Computed values

MgTa2O6 (Pbcn) by r2SCAN → conduction-band effective mass along c 1.3 mₑ, electron effective mass along b 2.4 mₑ, effective mass of electrons along the crystallographic a axis 18 mₑ
W2Co3Si Laves phase by r2SCAN → electric field gradient Vzz at W -16.9 ×10²¹ V/m², W quadrupolar asymmetry parameter ηQ 0.00, electric field gradient Vzz at Co -2.95 ×10²¹ V/m², Co quadrupolar asymmetry parameter ηQ 0.01, magnitude of the Co quadrupole coupling constant 30.0 MHz, highest Co NQR frequency 6.42 MHz
BaPd4Ga4 (I4/m) by r2SCAN → plasma frequency 4.13 eV, vF,rms 6.56 ×10⁵ m/s, λ × ρ0 20.2 ×10⁻¹⁶ Ω m², plasma frequency along the direction where it is lowest 4.02 eV, largest principal plasma frequency 4.33 eV, ρ0λ along the best axis 18.2 ×10⁻¹⁶ Ω m²
NaWCl6 (C2/c) by r²SCAN+U+rVV10 → computed VBM–CBM gap 1.37 eV
RhZn2 (Pnma) by r2SCAN → CIELAB lightness 79, a* coordinate in CIELAB color space 1, b* value 5, chroma (C*ab) 6
ScHf3C2S2 (P3m1) by r2SCAN → G-modulus 127 GPa, Young's modulus 304 GPa, ν 0.20, volumetric mass density 9.27 g cm⁻³, hydrostatic bulk modulus 169 GPa, universal anisotropy 0.01
Sr2CoInO5 (Cmc21) by r²SCAN+U → ratio of bulk to shear moduli (K/G) 1.68, speed of sound (longitudinal) 5.25 km s⁻¹, S-wave velocity VS 3.02 km s⁻¹, average sound velocity 3.36 km s⁻¹, Debye temperature 419 K, minimal lattice thermal conductivity (k_min) 1.1 W/m-K
Na4Al3Ge3O12Br sodalite by r2SCAN → B0 57 GPa
ErZn3 (Pnma) by r2SCAN → CIELAB lightness 79, a* coordinate in CIELAB color space 2, b* value 0.00, chroma (C*ab) 2
Ho2ZrS5 (Pnma) by r2SCAN (remark: 4f levels left out) → dE_g/dP -15.9 meV/GPa, computed dE_g/d ln V 1.47 eV, computed dE_g^dir/d ln V 1.47 eV, hydrostatic bulk modulus 92.1 GPa
Ni6Ge2B (P-62m) by r2SCAN → ratio of absorption cross-section to particle volume for a small sphere suspended in water at wavelengths of 400 to 700 nm 15 μm²/μm³, ratio of absorption cross-section to particle volume for a small sphere suspended in water at wavelengths of 700 to 1350 nm 5.5 μm²/μm³
Cd3BeTe4 (I-42m) by r²SCAN+rVV10 → conduction-band density-of-states effective mass 0.13 mₑ, Nc at 300 K 1.2e+18 cm^-3, energy separation to the next conduction band 0.89 eV, effective mass of holes 0.55 mₑ, DOS effective mass m*_DOS (holes) 1.1 mₑ, effective density of states in the valence band at 300 K 3e+19 cm^-3
Ba3Bi2ThO9 (P-3m1) by r2SCAN → average Bader charge of Ba 1.61 e, average Bader charge of Bi 2.21 e, average Bader charge of Th 2.67 e, average Bader charge of O -1.33 e
Ba5Ti2As6 (Pbam) by r²SCAN+rVV10 → energy separation ΔE to the next valence band 0.11 eV
KNa2AcI6 (R3) by r²SCAN+rVV10 → volume per atom 43.0 Å³ per atom
C11H12N2O2 (P-1) by r²SCAN+rVV10 → conduction-band effective mass 5.40 mₑ